First-principles data

- YbAlB4 (Pbam): r2SCAN bulk modulus B_0 176 GPa
- intermetallic Pd2Au3 (Cmcm): r2SCAN bulk modulus B_0 164 GPa
- MgGa2SiN4 (Pmn21): PBEsol bulk modulus B_0 185 GPa
- intermetallic VNi15Al4 (P4/m): r2SCAN bulk modulus B_0 211 GPa
- FeCaPH (P4/nmm): r2SCAN bulk modulus B_0 60 GPa
- ordered ZnSe0.75S0.25 (I-42m): r2SCAN+rVV10 bulk modulus B_0 71 GPa
- C6H5O4N2F (P21/c): r2SCAN+rVV10 bulk modulus B_0 15 GPa
- intermetallic Sc4Co3Ru (P4/mmm): r2SCAN bulk modulus B_0 106 GPa
- titanium silicide (Ti5Si) (R32): r2SCAN bulk modulus B_0 129 GPa
- Td-IrTaTe4: r2SCAN+D4 bulk modulus B_0 35 GPa
- Ti3Nb13 (Pm-3m): r2SCAN bulk modulus B_0 149 GPa
- zirconium zinc oxide (Zr6ZnO) (P-1): r2SCAN bulk modulus B_0 112 GPa